{"compound": "In3GaAlP5", "space_group": "Imm2", "system": "+5.4% shear strain between [100] and [010]", "method": "DFT (PBEsol)", "conduction-band effective mass [m_0]": 0.10}
{"compound": "InGa2P3", "space_group": "I-4m2, No. 119", "system": "ε_[100] = -3.6%, uniaxial", "method": "DFT (r2SCAN)", "conduction-band effective mass [m_0]": 0.20}
{"compound": "BaHfTi2O7", "space_group": "Imma, No. 74", "system": "at 16 GPa", "method": "DFT (PBEsol)", "conduction-band effective mass [m_0]": 0.89}
{"compound": "ordered Mg0.5Zn0.5O", "space_group": "P3m1, No. 156", "method": "DFT (PBE)", "conduction-band effective mass [m_0]": 0.26}
{"compound": "K2SBr3I3", "space_group": "R3m", "method": "DFT (PBEsol)", "remark": "doubtful", "conduction-band effective mass [m_0]": 0.22}
{"compound": "SnHf3O8", "space_group": "P3m1, No. 156", "system": "(10-10) biaxial strain, ε = -2%", "method": "DFT (PBEsol)", "conduction-band effective mass [m_0]": 1.15}
{"compound": "CaPbZr2O6", "space_group": "Pmm2", "method": "DFT (PBEsol)", "remark": "doubtful", "conduction-band effective mass [m_0]": 0.87}
{"compound": "ZrSiO4", "space_group": "P-42_1m, No. 113", "system": "at 2.5 GPa", "method": "r²SCAN+rVV10", "remark": "doubtful", "conduction-band effective mass [m_0]": 2.64}
{"compound": "PbZrO3", "space_group": "I4/m, No. 87", "system": "using the PbTiO3 cell parameters", "method": "MS2", "conduction-band effective mass [m_0]": 0.33}
{"compound": "In2PI", "space_group": "P-6m2, No. 187", "system": "at 1 GPa", "method": "DFT (LDA)", "remark": "doubtful: the gap is so narrow that the bands may be inverted", "conduction-band effective mass [m_0]": 1.28}
{"compound": "ordered W0.25Mo0.75Te2", "space_group": "Imm2, No. 44", "system": "ε_[100] = +1%, uniaxial", "method": "rev-vdW-DF2", "remark": "doubtful: the k-points may have missed a band edge, or a crossing of bands", "conduction-band effective mass [m_0]": 0.50}
{"compound": "PbSrTi2O6", "space_group": "P4mm, No. 99", "system": "using the BaSrTi2O6 cell parameters", "method": "PBE+U", "remark": "doubtful", "conduction-band effective mass [m_0]": 0.83}
{"compound": "ordered In0.4Ga0.6P0.4As0.6", "space_group": "Imm2, No. 44", "system": "at 1 GPa", "method": "DFT (LDA)", "conduction-band effective mass [m_0]": 0.03}
{"compound": "In2B3Al3N8", "space_group": "Pm, No. 6", "method": "DFT (PBE)", "conduction-band effective mass [m_0]": 0.35}
{"compound": "Hf2Si2SO7", "space_group": "Cm", "method": "DFT (PBE)", "remark": "doubtful", "conduction-band effective mass [m_0]": 1.76}
{"compound": "Pb3HgTe4", "space_group": "R3m, No. 160", "method": "DFT (PBE)", "remark": "doubtful: the gap is so narrow that the bands may be inverted", "conduction-band effective mass [m_0]": 0.10}
{"compound": "Pb3HfTi2O9", "space_group": "P-3m1", "method": "optB86b-vdW", "conduction-band effective mass [m_0]": 0.70}
{"compound": "orthorhombic PbF2", "method": "DFT (r2SCAN)", "conduction-band effective mass [m_0]": 0.85}
{"compound": "YSc2GaN4", "space_group": "C2/m, No. 12", "method": "DFT (LDA)", "conduction-band effective mass [m_0]": 0.30}
{"compound": "15R-SiC", "space_group": "R3m", "system": "-0.5% biaxial strain in the (0001) plane", "method": "DFT (r2SCAN)", "conduction-band effective mass [m_0]": 0.35, "experiment": "unstrained SiC (15R, R3m): electron mass 1 m_e"}
{"compound": "Ti3Pt3Ge2Si", "space_group": "C222_1, No. 20", "method": "DFT (r2SCAN)", "conduction-band effective mass [m_0]": 0.58}
{"compound": "ordered Sc0.25In0.25Al0.5N", "space_group": "P4/mmm, No. 123", "method": "DFT (r2SCAN)", "remark": "doubtful", "conduction-band effective mass [m_0]": 0.33}
{"compound": "Sr2BiNbO6", "space_group": "I4/m, No. 87", "method": "mBJ", "conduction-band effective mass [m_0]": 0.67}
{"compound": "ordered GeS0.5Se0.25Te0.25", "space_group": "Pm, No. 6", "system": "+3% equibiaxial strain in (001), other strain components zero", "method": "GLLB-SC", "conduction-band effective mass [m_0]": 0.30}
{"compound": "niningerite (MgS)", "system": "[001]–[110] shear strain: +1.8%", "method": "DFT (r2SCAN)", "remark": "doubtful", "conduction-band effective mass [m_0]": 0.35}
{"compound": "K2NaGaP2", "space_group": "Ibam, No. 72", "system": "ε_[010] = +3%, uniaxial", "method": "DFT (PBEsol)", "conduction-band effective mass [m_0]": 0.16}
{"compound": "phenacite-type Ge3N4", "method": "DFT (PBEsol)", "conduction-band effective mass [m_0]": 0.25}
{"compound": "HgAlGaSe4", "space_group": "I-4, No. 82", "method": "PBEsol+D3", "conduction-band effective mass [m_0]": 0.14}
{"compound": "ordered In0.5Sc0.5N", "space_group": "P-4m2, No. 115", "method": "LAK", "conduction-band effective mass [m_0]": 0.29}
{"compound": "ScBN2", "space_group": "Cm, No. 8", "method": "DFT (r2SCAN)", "conduction-band effective mass [m_0]": 1.01}
{"compound": "Mg4As2O9", "space_group": "P-3, No. 147", "system": "at 8 GPa", "method": "DFT (PBE)", "conduction-band effective mass [m_0]": 0.39}
{"compound": "ordered GeS0.75Se1.25", "space_group": "C2, No. 5", "system": "(001) biaxial strain, ε = -2%", "method": "optB88-vdW", "conduction-band effective mass [m_0]": 0.52}